PbTaS2 in P63/mmc, no. 194, crystal structure from r2SCAN; r2SCAN+SOC; resistivity–mean free path product for transport along a, constant-λ approximation: 16.3 ×10⁻¹⁶ Ω m²; ρ₀λ product along c (constant mean free path approximation): 51.4 ×10⁻¹⁶ Ω m²; resistivity × mean free path (constant MFP, based on direction-averaged conductivity): 21.1 ×10⁻¹⁶ Ω m²
Ge(110), with one H on each top Ge atom, etch step (*Ge)GeF3 + HF(g) + NH3(g) → *GeH + GeF4(g) + NH3(g) (HF breaking the last Ge-Ge back bond, with NH3 as the proton's relay; once the site has reacted with 2 HF), 1.36 nm² cell; r2SCAN+rVV10 (remark: this method missed its lab check on barriers; a higher saddle may lie on the way; a lower path may exist; the saddle covers only a later part of the step); intrinsic activation energy (relative to the adsorbed reactant): 0.72 eV; transition state energy with respect to the separated reactants: -0.34 eV
bond scission of adsorbed CH2NH that gives CH2* and NH* on the Si-terminated (110) surface of Mo3Si; rev-vdW-DF2; breaking C-N bond distance at the TS: 2.30 Å; ν‡ (magnitude of the imaginary frequency, fixed slab): 407 cm-1; q_ads(TS), net Bader charge: -1.39 e; ZPE correction to Ea,fwd: -0.14 eV
a-HfO2/1L-WSe2 heterostructure, O atom (bonded to 4 Hf at 2.09 to 2.44 Å; 3.0 Å into the amorphous HfO2 from the interface) in a stack; r2SCAN ΔSCF on HSE06+D3(BJ) geometries (remark: atoms' shifts narrowly missed their lab check; one small model of the interface); O 1s binding energy shift relative to the average inside the amorphous HfO2: -0.15 eV
amorphous indium gallium zinc oxide (In:Ga:Zn = 1:3:2 in atomic ratio) with interstitial hydrogen, q = -1, H–In = 1.80 Å, H–Zn = 2.19 Å, nearest O at 2.56 Å from H; r2SCAN meta-GGA (remark: a learned potential made the glass; this method's wavenumbers just missed their lab check); wavenumber of the stiffest harmonic H mode: 1408 cm-1; QTAIM charge of H: -0.39 e
cubic BAs in F-43m, no. 216, interstitial zinc atom, charge state +2, free-carrier scattering neglected, defect concentration 1 × 10²⁰ cm⁻³; PBEsol (partly with r2SCAN force constants) + T-matrix and Boltzmann transport (remark: the same calculation in r2SCAN missed its lab check on dopants that give free carriers); lattice thermal conductivity reduction at 300 K: 90 %; additional thermal resistivity at 300 K: 6.9 m K/kW
Al2O3 in R-3c, cleavage on the (01-12) plane, corundum-type structure, cut between atomic planes 1.35 Å apart, with O outermost on both sides; r2SCAN meta-GGA (remark: not checked against measurements); relaxed W_sep (1×1 cell, total for the two surfaces): 3.90 J/m²; unrelaxed cleavage energy (total for both faces): 5.02 J/m²; maximum traction under rigid separation: 43.1 GPa; opening δ at σ_max: 0.41 Å; unrelaxed cleavage energy per broken bond: 1.91 eV
reaction Al(dmap)* → Al* + dmap* on Cu(111), dmap: 1-dimethylamino-2-propoxide; rev-vdW-DF2 (remark: this method puts whole depositions too far uphill); ΔEr (each adsorbed species calculated separately): 1.74 eV
isolated system of one neutral titanium atom and one neutral iodine atom, lowest state found, φ defined by V(r) = (Z_1Z_2e²/4πε_0r)φ(r); scalar-relativistic r2SCAN (remark: not checked against measurements; r2SCAN's free Ti atom has a configuration that isn't the lowest in CCSD(T)); screening function Φ(R = 1 Å): 0.0107; screening function Φ(R = 1.1 Å): 0.00788; screening function Φ(R = 1.2 Å): 0.00573; screening function Φ(R = 1.3 Å): 0.00423; screening function Φ(R = 1.4 Å): 0.00307; screening function Φ(R = 1.5 Å): 0.00220
reaction Mo(cyclo[C(CHCH3)CHCHCHCHCH])(PhEt)* → Mo(PhEt)* + cyclo[C(CHCH3)CHCHCHCHCH]* on Mo(110), PhEt: ethylbenzene; rev-vdW-DF2 (remark: the barrier may be far too high, as the path may not begin at the reactant's lowest pose); breaking Mo-C bond distance at the TS: 2.95 Å; ν‡ (magnitude of the imaginary frequency, fixed slab): 72 cm-1; q_ads(TS), net Bader charge: -1.26 e; ZPE correction to Ea,fwd: 0.09 eV
V_O defect in amorphous In-Ga-Zn oxide, In/Ga/Zn = 5/1/6, model 4 (162 atoms/cell); HSE06 (relaxed in HSE06) + transition-state theory with r2SCAN prefactors (remark: a learned potential made the glass; not checked against measurements); log10 defect diffusivity (cm²/s), 100 °C, EF at conduction band minimum, trapping at q = 0: -18.9; log10 defect diffusivity (cm²/s), 200 °C, EF at conduction band minimum, trapping at q = 0: -15.2; log10 defect diffusivity (cm²/s), 300 °C, EF at conduction band minimum, trapping at q = 0: -12.7; log10 defect diffusivity (cm²/s), 400 °C, EF at conduction band minimum, trapping at q = 0: -11.0
amorphous indium zinc oxide with an atomic In:Zn ratio of 1:2, O atom (neighbours Zn at 1.93 Å (which has 5 O), Zn at 2.00 Å (4 O), Zn at 2.03 Å (4 O), In at 2.18 Å (4 O); 3.02 Å from the defect) at an O vacancy (charge +1; the missing O was bonded to 1 In and 2 Zn; nearest metals Zn at 1.9 Å, In at 2.0 Å, Zn at 2.9 Å, Zn at 3.3 Å and Zn at 3.4 Å); r2SCAN meta-GGA (remark: not checked against measurements; a learned potential made the glass; it may ionize in a larger cell; this form is never the stable one in HSE06); A_iso(¹⁷O): -59.0 MHz; ¹⁷O hyperfine principal value (smallest in magnitude): -46.4 MHz; ¹⁷O hyperfine tensor eigenvalue of second-largest magnitude: -46.6 MHz; ¹⁷O hyperfine principal value (largest in magnitude): -83.9 MHz
hydroxylated rutile SnO2(110), with 4.7 terminal OH and 4.7 bridging OH per nm², after adsorbing 3.1 HF per nm², lateral cell area of 1.29 nm²; HSE06//r2SCAN+rVV10 (remark: sensitive to the slab's thickness); valence band maximum of the slab's upper half relative to vacuum: -8.27 eV; CBM of the slab's upper half vs. vacuum: -4.93 eV
bare CoSi2(111), ending in a Si-Co-Si trilayer, Cl atom (bonded to Si and Co of the surface) of reacted GeCl4 (split into Cl3Ge (on Co and Si) and Cl (on Co and Si)), coverage 0.91 per nm²; RPBE ΔSCF on r2SCAN+rVV10 geometries (remark: not checked against measurements; other products may be lower); Cl 2p3/2 XPS chemical shift referenced to Cl bonded to Ge in the free GeCl4 molecule after addition of the adsorbate-free surface's work function: -2.51 eV
WSi2 in I4/mmm, dissolved Ta, rich limits set by the pure elements or spontaneous vacancies, ignoring other compounds; PBEsol on r2SCAN geometries (remark: the same calculation in r2SCAN missed its lab check; may not be converged with the cell's size; this route is in doubt); equilibrium activation energy Q for diffusion via W vacancies in the W-rich limit, measured from its lowest-energy site: 10.09 eV; activation energy for W-vacancy-mediated diffusion at equilibrium under Si-rich conditions, referenced to the most stable site: 8.75 eV
bare m-HfO2(-111) surface, ordered monolayer of the thiol C12H23F3S (R-SH → RS* + H*, R = 12,12,12-trifluorododecyl, H* on a surface anion); r2SCAN+rVV10 on rev-vdW-DF2 geometries (remark: not checked against measurements; a small difference, which magnifies errors; at one density or more, protons moved, so the layer isn't quite the equation's product); energy change per molecule added on taking the packing density from 2.29 to 4.58 per nm² (negative if energy is released): -1.4 eV
an isolated pair of neutral Ar and Hg atoms, lowest electronic state found, head-on collision, by centre-of-mass energy; scalar-relativistic MP2 (remark: not checked against measurements); apsis of the collision at 1 eV: 2.468 Å; apsis of the collision at 3 eV: 2.128 Å; apsis of the collision at 10 eV: 1.754 Å; apsis of the collision at 30 eV: 1.437 Å; apsis of the collision at 100 eV: 1.119 Å; apsis of the collision at 300 eV: 0.864 Å
gas-phase dissociation TiCpF2 → TiCpF + F; PBE0-D3(BJ)//ωB97X-D3(BJ) (remark: not checked against measurements); bond cleavage energy at 0 K: 6.01 eV
underdense amorphous InGaZnO4 of density 5.53 g/cm³, H atom (of a hydroxyl; nearest O at 0.970 and 2.24 Å; its O has In at 2.26 Å (which has 6 O), In at 2.30 Å (6 O), In at 2.46 Å (6 O)) at interstitial H (charge -1; as a hydroxyl; nearest metals In at 2.5 Å, In at 2.7 Å, Zn at 2.7 Å, In at 2.7 Å and In at 2.9 Å); r2SCAN meta-GGA (remark: such values missed their lab check, which had only other elements; a learned potential made the glass; metals trap two of the electrons, and in HSE06 such forms are almost never as stable as charge +1; includes a lasting rearrangement of the glass); C_Q(²H): 0.288 MHz; asymmetry parameter η of the electric field gradient tensor: 0.06
the reaction Al(Me-amd)Cl* → Al(Me-amd)* + Cl* on Al-terminated θ-CuAl2(001), Me-amd: N,N'-dimethylacetamidinate; optB88-vdW//rev-vdW-DF2 (remark: the same calculation in rev-vdW-DF2 missed its lab check); activation energy from the adsorbed reactant: 0.81 eV
HfCl4 on amorphous SiO2 bearing 2.1 nm⁻² –OSi(CH3)3 and 2.1 nm⁻² OH, 0.69 intact molecules per nm²; RPBE-D3//r2SCAN+rVV10 (remark: not checked against measurements; distant slab atoms move, so it may depend on the cell's size; one small patch, and a learned potential made the glass; the surface is metastable, as it has a lower form); binding energy to the surface (negative if bound): -0.97 eV
wz-Al0.75Sc0.25N with a cation-site Ga concentration of 16.7%, (0001) film, -3% biaxial strain, one Al28Sc12Ga8N48 SQS; r2SCAN+rVV10 (remark: this method missed its lab check); ε∞ perpendicular to c: 4.94; ε∞,∥: 5.16
reaction Ru(cymene)(chd)* → Ru(cyclo[C(C(CH3)2)CHCHC(CH3)CHCH])(chd)* + H* on Ru(0001) precovered with 5.0 H per nm², 1.59 nm² cell, chd: 1,3-cyclohexadiene, cymene: p-cymene; harmonic transition-state theory on rev-vdW-DF2 (remark: this method missed its lab check on clean surfaces' barriers; the search may have missed a lower arrangement of the layer; may be too fast, as any rise to the separated fragments isn't counted); log₁₀ of the forward rate constant kf (s⁻¹) at 200 °C: 10.9; log₁₀ of the forward rate constant kf (s⁻¹) at 300 °C: 11.3; log₁₀ of the forward rate constant kf (s⁻¹) at 400 °C: 11.6
EtSH adsorbed on bare monoclinic ZrO2(-111), 0.75 intact molecules per nm²; RPA+rSE@PBEsol//r2SCAN+rVV10 (remark: not checked against measurements); binding energy to the surface (negative if bound): -1.12 eV